Calculated properties

CuP$_{4}$O$_{11}$ (space group P-1); r²SCAN shifted to the HSE06 gap; refractive index at 589 nm in a direction 29° from the b axis: 1.56; refractive index at 589 nm in a direction 26° from the a axis: 1.57; refractive index (589 nm, 47° from c): 1.59
Mg$_{2}$CaSbAs (space group P3m1); r²SCAN+rVV10 shifted to the HSE06 gap; ordinary-ray index of refraction at a wavelength of 589 nm: 3.39; refractive index along the c axis at 589 nm: 3.53
ZrTl$_{3}$K$_{3}$O$_{8}$ (space group R-3m); r²SCAN shifted to the HSE06 gap; ordinary-ray index of refraction at a wavelength of 589 nm: 2.21; refractive index along the c axis at 589 nm: 1.96
Mn5V(PO4)6 (space group P1); r²SCAN+U shifted to the HSE06 gap; refractive index at 589 nm in a direction 8° from the b axis: 2.05; refractive index at 589 nm in a direction 16° from the a axis: 2.16; refractive index (589 nm, 55° from c): 2.29
Cu$_{4}$OF$_{6}$ (space group P1); r²SCAN shifted to the HSE06 gap; refractive index at 589 nm in a direction 15° from the a axis: 1.67; refractive index at 589 nm in a direction 36° from the b axis: 1.80; refractive index (589 nm, 40° from c): 1.81
Cs2Pa3PuO12 (space group R-3m); r²SCAN shifted to the HSE06 gap; ordinary-ray index of refraction at a wavelength of 589 nm: 2.11; refractive index along the c axis at 589 nm: 2.15
RaHg2F8 (space group I422); r²SCAN shifted to the HSE06 gap; ordinary-ray index of refraction at a wavelength of 589 nm: 1.71; refractive index along the c axis at 589 nm: 1.88
BiEu$_{3}$Pb$_{4}$O$_{14}$ (space group R-3m); r²SCAN shifted to the HSE06 gap; ordinary-ray index of refraction at a wavelength of 589 nm: 2.29; refractive index along the c axis at 589 nm: 2.32
Y3Ag3SnS8 (space group R-3m); r²SCAN shifted to the HSE06 gap; ordinary-ray index of refraction at a wavelength of 589 nm: 2.75; refractive index along the c axis at 589 nm: 2.63
Al$_{2}$BaGeS$_{6}$ (space group P1); r²SCAN shifted to the HSE06 gap; refractive index at 589 nm in a direction 38° from the b axis: 2.29; refractive index at 589 nm in a direction 45° from the a axis: 2.30; refractive index at 589 nm in a direction 47° from the a axis: 2.34
ScPbCsI$_{6}$ (space group P312); r²SCAN shifted to the HSE06 gap with spin–orbit coupling; ordinary-ray index of refraction at a wavelength of 589 nm: 2.25; refractive index along the c axis at 589 nm: 2.09
CuBiS$_{2}$ (space group Pm); r²SCAN shifted to the HSE06 gap; refractive index at 589 nm in a direction 44° from the a axis: 4.08; refractive index n$_{b}$ at 589 nm: 4.13; refractive index (589 nm, 29° from c): 4.67